Simulation summary

## (H2OCl)(SO3Cl) (space group Cm)
r2SCAN+rVV10 results
ρ_calc: 2.19 g/cc
ΔE vs. competing phases: 140 meV per atom
cohesive energy E_c: 3.28 eV atom⁻¹

## InP3 (indium triphosphide) (space group No. 166)
r2SCAN+rVV10 results
ρ_calc: 4.30 g/cc
ΔE vs. competing phases: 24 meV per atom
cohesive energy E_c: 3.47 eV atom⁻¹
DOS at E_F: 0.10 per eV per atom

## Co2AuBe2 (space group No. 139)
DFT-r2SCAN results
max. atomic moment: 1.76 Bohr magnetons
magnetization: 0.69 T
magnitude of the spin polarisation P at the Fermi energy: 63 %
E(lowest non-FM order) − E(FM): 10.2 meV per magnetic atom

## CaTl2Pb2 (space group No. 65)
r2SCAN+rVV10 results
ΔE_f: -0.28 eV atom⁻¹